Calculated properties

Compound, Method, Remark, Energy barrier measured from the isolated adsorbed reactants [eV]
the reaction CHCHCCH* + O* → CHCCHC* + OH* on Ru(10-15), rev-vdW-DF2, this method missed its lab check, 1.31
surface step MoO₂(CH₃)F* + H* → MoO₂F* + CH₄* on the (110) face of molybdenum, optB88-vdW//rev-vdW-DF2, "the same calculation in rev-vdW-DF2 missed its lab check; the saddle is only one stage's, and another may be higher; DFT didn't follow the whole path", 0.71